Calculated properties

Compound, System, Method, Remark, ⁷¹Ga quadrupole coupling constant (C_Q) [MHz]
a-InGaZnO4 obtained at a quenching rate of 3 K ps⁻¹, "Ga atom (bonded to 4 O; 2.31 Å from the defect) at interstitial H (charge +1; as a hydroxyl; nearest metals Ga at 2.3 Å, Ga at 2.6 Å, In at 2.8 Å, In at 3.1 Å and In at 3.1 Å)", HSE06 on r2SCAN geometries, such values missed their lab check; a learned potential made the glass, -23.7